Calculated properties

Crystal & Symmetry & Theory & Remark & Highest zone-center phonon frequency [cm-1] \\
\hline
hexagonal CsLuS2 & No. 194 & r²SCAN+rVV10 & without LO-TO splitting & 294 \\
hexagonal K6PdTe2 & No. 174 & r²SCAN+rVV10 & without LO-TO splitting & 148 \\
double perovskite Ba2YSbO6 & - & r2SCAN & without LO-TO splitting & 760 \\
orthorhombic CsSmHf2O6 & No. 26 & r2SCAN & without LO-TO splitting & 801 \\
LuSbO4 & C2/c & r2SCAN & without LO-TO splitting & 748 \\
SnTa2O6 & C2/c & r2SCAN & without LO-TO splitting & 918 \\
monoclinic CsSbS2 & No. 15 & r²SCAN+rVV10 & without LO-TO splitting & 343 \\
Na2BaSnS4 & I-42d & r2SCAN & without LO-TO splitting & 363 \\
hexagonal KLiBeH4 & No. 173 & r2SCAN & without LO-TO splitting & 1736 \\
orthorhombic CsPbPS4 & No. 62 & r²SCAN+rVV10 & without LO-TO splitting & 570 \\
tetragonal Cs3HgBr5 & No. 140 & r²SCAN+rVV10 & without LO-TO splitting & 172 \\
rhombohedral K2Zr(BO3)2 & No. 166 & r2SCAN & without LO-TO splitting & 1217 \\